Calculated properties

According to r²SCAN+rVV10, Ag(111) + 6.9 Cl/nm² (adsorbed on the bare surface) (surface area of 0.86 nm² per cell) (remark: from a provisional projection) has an avg. ICOHP (Ag–Ag back bonds, intact), before modification, surface Ag binding 1 added Cl of -0.62 eV and a mean ICOHP of the intact Ag–Ag back bonds after modification, for surface Ag bonded to 1 added Cl of -0.60 eV.